DFT results

Task: estimate the r2SCAN+rVV10 result for the (100) facet of B2 AlSc.
Answer: surface energy σ 1.8 J/m2

Q: What does r2SCAN meta-GGA give for the (100) facet of Ga8ZnMg15P8N32 (space group P1, no. 1)?
A: The surface energy σ is 1.5 J/m2.

Task: estimate the DFT (PBEsol) result for MAX-phase GaTi2N.
Answer: density 5.88 g/cm3, E_compound − E_competing phases -55 meV atom⁻¹ and density of states at the Fermi level 0.41 per eV per atom
As measured, it has a density of 5.73 g/cm³ (hexagonal, from lattice parameters).

Task: estimate the RPBE result for the (100) facet of Mg6NiO8 (magnesium nickel oxide) (space group Fm-3m, no. 225).
Answer: ΔE_Cl (RPBE) -1.30 eV

Q: What does r2SCAN meta-GGA give for SrV2O6 (space group Pnma)?
A: The bulk modulus is 84 GPa.

Task: estimate the the study of adsorption in HSE06+D4 (starting from r2SCAN's structures) result for the (01-12) facet of Mg2AlCr3S8 (magnesium aluminum chromium sulfide) (space group R-3m, no. 166).
Answer: carbon adsorption energy E_ads at the HSE06-D4 level 4.99 eV

Q: What does r2SCAN0 give for TcSi7O16 (space group P1, no. 1) (remark: the magnetic order is undecided)?
A: The maximum local magnetic moment is 1.53 μB, the magnetisation μ0M is 0.09 T and the energy of the lowest non-ferromagnetic order relative to the ferromagnetic state is 0.0 meV per magnetic atom.

Q: What does r2SCAN+rVV10 give for ScAlB2O6 (space group R-3, no. 148)?
A: The electron effective mass is 3.59 m0.